Computed values

At the RPBE level, Zr at the Σ7 (111) twist grain boundary in fcc Cu (one solute atom per 1.16 nm²) (remark: the same calculation in r2SCAN missed its lab check) shows a segregation energy from a substitutional site in bulk Cu (negative if bound) (most stable site) of -0.47 eV.

At the r2SCAN meta-GGA level, Pt segregant at the Ti-terminated Cu(111)/TiN(111) coincidence interface (most stable interstitial site that displaces no host atom, one solute atom per 0.66 nm², matched at 4:3 surface cells, rotated by 30°, TiN strained by -2.4% and -2.4%) (remark: not checked against measurements; an idealized interface, with no sites tried inside the TiN) shows a segregation energy from a substitutional site in bulk Cu (negative if bound) of 0.92 eV.